Simulation summary

When a film, in (110) orientation, of Ni<sub>2</sub>AgSi (film thickness ~8 Å, plane indexed on the ordered lattice, Au replacing the outermost Ag atoms) is calculated with SOGGA, the electron work function is 4.83 eV.
We ran r2SCAN meta-GGA on a neutral titanium vacancy (V<sub>Ti</sub>) (next to 4 Mo and 10 Ti) in Ti<sub>4</sub>Mo (P-1, No. 2) (30-atom supercell) and found that its average outward relaxation of the first-neighbor shell around the defect is -0.178 Å and its largest displacement of a host atom is 0.999 Å.